Computed values

## PbSi5 in C2/m, (110) surface, 7.8 Å film
PBEsol results
work function: 4.79 eV

## intermetallic TaRuNiAl in P4mm, (110) slab, 4.3 Å thin film
PBEsol results
work function: 4.58 eV